Q: What does LMBJ give for a neutral Te vacancy in RuSeTe (P213) (24-atom cell)?
A: The computed widest band gap in the vicinity of the Fermi level is 0.566 eV and the computed electronic gap between occupied and empty levels is 0.566 eV.

Q: What does r2SCAN+D3(BJ) give for a neutral vacant O site (site 4 of 4) in monoclinic TiGe<sub>3</sub>O<sub>8</sub> (#10) (48-atom cell)?
A: The computed widest band gap in the vicinity of the Fermi level is 1.464 eV and the computed electronic gap between occupied and empty levels is 1.464 eV.

Task: estimate the DFT-HSE06 result for P at the S position in tetragonal MgAg<sub>2</sub>GeS<sub>4</sub> (#82) (1 in 16).
Answer: computed widest band gap in the vicinity of the Fermi level 1.117 eV, computed electronic gap between occupied and empty levels 1.027 eV, total magnetic moment per cell 1 Bohr magnetons and highest spin magnetic moment among all atomic sites 0.336 Bohr magnetons

Task: estimate the DD-r2SCANH result for LaAgMo2O8 (I-4).
Answer: computed widest band gap in the vicinity of the Fermi level 5.099 eV and computed electronic gap between occupied and empty levels 5.099 eV

Task: estimate the DSH result for Bi substituting for Ti in LiNbO3-type ZnTiO3 (R3c) (1 in 8).
Answer: computed widest band gap in the vicinity of the Fermi level 1.745 eV, computed electronic gap between occupied and empty levels 1.454 eV, total magnetic moment per cell 1 Bohr magnetons and highest spin magnetic moment among all atomic sites 0.161 Bohr magnetons
As measured, undoped ZnTiO3 (R-3) has a band gap of 3.1 eV.

Q: What does DFT-HSE06 give for Cd7ZnSe8 (Cm)?
A: The computed widest band gap in the vicinity of the Fermi level is 1.576 eV and the computed electronic gap between occupied and empty levels is 1.576 eV.

Q: What does SCAN+rVV10 give for As at the P position (site 1 of 2) in tetragonal Al<sub>3</sub>P<sub>2</sub>Sb (#115) (1 in 16)?
A: The computed widest band gap in the vicinity of the Fermi level is 0.865 eV and the computed electronic gap between occupied and empty levels is 0.865 eV.

Q: What does revM06 give for Ge at the C position in tetragonal Al<sub>2</sub>CO (aluminum monoxycarbide) (#115) (1 in 8)?
A: The computed widest band gap in the vicinity of the Fermi level is 2.600 eV and the computed electronic gap between occupied and empty levels is 2.600 eV.